We ran rev-vdW-DF2 on atomic C on the N-terminated ε-TaN(10-11) surface (1.2 carbon atoms per square nanometre, energetically most favourable site) and found that its vibrational frequency of C in the fixed host (lowest of three modes) is 369 cm⁻¹, its vibrational frequency of C in the fixed host (middle of three modes) is 475 cm⁻¹ and its vibrational frequency of C in the fixed host (highest of three modes) is 593 cm⁻¹.

We ran PBEsol on the band of the symmetric Si-O stretch of O bonded to Ga and Si (mixed with the bend of OH bonded to Ga and In; Ga-O stretch of O bonded to Ga and Si; one mode per cell) at the reacting site after the step O-H* + O-SiH3* → (O)2SiH2* + H2 (earlier: SiH3(NiPr2) binds at O-H and loses NiPr2 as HNiPr2) on amorphous InGaZnO4 with 6.9 OH per nm² (1.2 nm² cell) (remark: not checked against measurements; one small patch, and a learned potential made the glass; the product may have lower forms) and found that its infrared intensity (per cell, field normal to the surface) is 44 km/mol.

We ran r2SCAN on Sr-doped polar orthorhombic Hf$_{0.5}$Zr$_{0.5}$O$_{2}$ (Pca2₁) with Sr on 3.12% of cation sites and charge-compensating vacancies on 1.56% of O sites (lattice-matched to the polar phase's (111) plane under +2% biaxial strain, own minimum-energy orientation, cation disorder from a single Zr$_{16}$Hf$_{15}$SrO$_{63}$ SQS) (remark: not checked against measurements) and found that its theoretical band gap (counting any defect levels) is 4.1 eV.

We ran RPBE on F at the Σ3 (111)[1-10] symmetric tilt grain boundary in fcc Al (one solute atom per 0.83 nm²) (remark: only its sign in r2SCAN was checked against measurements) and found that its Rice-Wang change in the work of separation per solute atom (negative if embrittling) (solute at its most stable site on either fracture surface) is -1.66 eV.